Simulation summary

According to r2SCANh, Ga2AlIn3N6 in P31m, No. 157 (remark: doubtful: it includes the strain energy of another functional's geometry) has an energy of mixing from InAlN2 and InGaN2 in the P3m1 structure of -1.333 meV/atom.